{"formula": "Cd₂TeS", "sg": "R3m, #160", "xc": "HSE06 + SOC", "intrinsic Seebeck coefficient along the a axis at 300 K [μV K⁻¹]": -149, "intrinsic Seebeck coefficient along the a axis at 600 K [μV K⁻¹]": -85, "intrinsic Seebeck coefficient along the a axis at 900 K [μV K⁻¹]": -67, "thermopower S (undoped, c direction, 300 K) [μV K⁻¹]": -1031, "thermopower S (undoped, c direction, 600 K) [μV K⁻¹]": -587, "thermopower S (undoped, c direction, 900 K) [μV K⁻¹]": -435}
{"formula": "Zn₃Ba₂As₂O₂", "sg": "I4/mmm, #139", "xc": "r2SCAN + SOC", "remark": "The undoped crystal's own electrons and holes change the coefficient by 10 μV/K or more up to 10¹⁸ per cm³ at 600 K and up to 10¹⁹ at 900 K, and the second set's often at heavier doping and lower temperature too. Those values, of which some even have their sign reversed, hang on the gap, and on giving electrons and holes the same relaxation time. r2SCAN usually makes a gap too narrow. HSE06 gives these bands a gap of 0.96 eV", "thermoelectric power of the undoped crystal at 300 K with density-of-states scattering [μV K⁻¹]": -566, "thermoelectric power of the undoped crystal at 600 K with density-of-states scattering [μV K⁻¹]": -405, "thermoelectric power of the undoped crystal at 900 K with density-of-states scattering [μV K⁻¹]": -318}
{"formula": "SnGaCuSe₄", "sg": "I4̄, #82", "xc": "r²SCAN", "remark": "signs depend on the cell's orientation", "second-order NLO tensor element d14 [pm/V]": -102, "second-order NLO tensor element d31 [pm/V]": 25.5}
{"formula": "Sr6(BP4O16)(PO4)", "sg": "I-4c2", "xc": "r²SCAN", "highest infrared-active longitudinal optical mode frequency [cm^-1]": 1219}
{"formula": "BaCuMgF7", "sg": "P21/c", "case": "at 600 K", "xc": "r²SCAN", "single-grain lattice thermal conductivity κl (a axis, 100 nm grain) [W/m·K]": 1.2, "lattice thermal conductivity along the b axis within a single 100 nm grain [W/m·K]": 1.3, "c-axis lattice thermal conductivity of a single 100 nm grain [W/m·K]": 1.3}
{"formula": "Ta₅As₄", "sg": "I4/m, #87", "xc": "r²SCAN", "DOS at EF with SOC [per eV per atom]": 0.29}
{"formula": "LaAuIn", "sg": "P-62m", "xc": "PBEsol + SOC", "highest phonon energy ħω_max [meV]": 20}
{"formula": "Sc₄C₃", "sg": "I4̄3d, #220", "xc": "r2SCAN + SOC", "remark": "The undoped crystal's own electrons and holes change the coefficient by 10 μV/K or more up to 10¹⁸ per cm³ at 600 K and up to 10¹⁹ at 900 K, and the second set's often at heavier doping and lower temperature too. Those values hang on the gap, and on giving electrons and holes the same relaxation time. r2SCAN usually makes a gap too narrow. HSE06 gives these bands a gap of 1.01 eV", "number density of carriers of each sign without doping at 300 K [cm^-3]": 1.8e+14, "number density of carriers of each sign without doping at 600 K [cm^-3]": 2e+17, "number density of carriers of each sign without doping at 900 K [cm^-3]": 3.5e+18}